Calculations on monoclinic HfZr2SiO8 (C2/m) (uniaxially strained by -3% along [100], zero transverse strain) with MS2 yield a hole mass (harmonic mean over directions) of 2.776 m_e, an energy relative to the unstrained cell of 9.108 meV/atom and a uniaxial stress, positive in tension of -8.398 GPa.
With SCAN, we obtain for monoclinic BaSrHfZrO6 (P2/m) (4 GPa) a hole mass (harmonic mean over directions) of 1.236 m_e.
With PBE+D3, we obtain for Na6CdBr8 (Fm-3m) (remark: doubtful) a hole mass (harmonic mean over directions) of 1.849 m_e.
Calculations on orthorhombic SiO2 (Ama2) with WC yield a hole mass (harmonic mean over directions) of 4.288 m_e.
With r2SCAN, we obtain for AuCu7O4 (P2/m) a hole mass (harmonic mean over directions) of 0.409 m_e.
With PBEsol, we obtain for orthorhombic YScAlN3 (Imm2) a hole mass (harmonic mean over directions) of 0.413 m_e.
Calculations on a two-dimensional crystal of MoS2 (+4.5% equibiaxial in-plane strain) with PBE yield a hole mass (harmonic mean over directions) of 1.396 m_e, an energy relative to the unstrained cell of 55.33 meV/atom and a mean in-plane stress, positive in tension of 6.226 N/m.
Calculations on O3-type NaCoO2 (uniaxially strained by +3% along [1-100], zero transverse strain) with PBEsol (remark: doubtful) yield a hole mass (harmonic mean over directions) of 5.099 m_e.